Be-substituted Si3Ge (P-4m2, 2.08% of Si atoms replaced, dopant density 7.5×10²⁰ cm⁻³), ordered alloy, periodic array of neutral dopants, site beside 2 Si and 2 Ge, at the undoped r2SCAN lattice, site symmetry mm2 / DFT-r2SCAN (remark: not checked against measurements; another form is close in energy, and other methods may prefer it) / mean radius R1 of the first coordination shell of Be 2.251 Å / shortest Be nearest-neighbor distance 2.238 Å / d_max(Be–NN) 2.264 Å / shift of Be away from its nominal lattice site 0.02 Å / mean undoped-host bond length at the substitution site 2.379 Å / average linear lattice expansion if the cell were free to relax -0.179 %